DFT results

1. gas-phase dissociation Ta(tBu)Cl4 → Ta(tBu)Cl3 + Cl: B2GP-PLYP-D3(BJ)//ωB97X-D3(BJ) (remark: not checked against measurements) BDE at 0 K 3.82 eV
2. Ni(CO)4 → Ni(CO)3 + CO (gas phase): ωB97M-V//ωB97X-D3(BJ) (remark: not checked against measurements) BDE at 0 K 0.97 eV
3. the gas-phase dissociation SnCl3(OH) → SnCl2(OH) + Cl: PBE0-D3(BJ)//ωB97X-D3(BJ) (remark: not checked against measurements) BDE at 0 K 3.53 eV
4. gas-phase dissociation MoCl5(NHMe2) → MoCl5 + HNMe2: r²SCAN-D4//ωB97X-D3(BJ) (remark: not checked against measurements) BDE at 0 K 1.13 eV
5. the gas-phase dissociation SeO2F → SeOF + O: CCSD(T)//ωB97X-D3(BJ) (remark: not checked against measurements) BDE at 0 K 2.50 eV
6. V(SH)2 → V(SH) + SH (gas phase): r²SCAN-D4//ωB97X-D3(BJ) (remark: not checked against measurements) BDE at 0 K 3.33 eV
7. the gas-phase dissociation MoF2 → MoF + F: B2GP-PLYP-D3(BJ)//ωB97X-D3(BJ) (remark: not checked against measurements) BDE at 0 K 5.28 eV
8. gas-phase dissociation In(MeCp)Me → In(MeCp) + CH3: B2GP-PLYP-D3(BJ)//ωB97X-D3(BJ) (remark: not checked against measurements) BDE at 0 K 0.13 eV
9. gas-phase dissociation AlCl(OMe) → Al(OMe) + Cl: CCSD(T)//ωB97X-D3(BJ) (remark: not checked against measurements) BDE at 0 K 2.93 eV
10. the gas-phase dissociation N2H4 → NH2 + NH2, parent molecule: hydrazine: CCSD(T)//ωB97X-D3(BJ) (remark: not checked against measurements) BDE at 0 K 2.68 eV
11. the gas-phase dissociation MoF2Cl4 → MoF2Cl3 + Cl: ωB97M-V//ωB97X-D3(BJ) (remark: not checked against measurements; far from the other functionals) BDE at 0 K 1.15 eV
12. the gas-phase dissociation PClBr2 → PBr2 + Cl: B2GP-PLYP-D3(BJ)//ωB97X-D3(BJ) (remark: not checked against measurements) BDE at 0 K 3.13 eV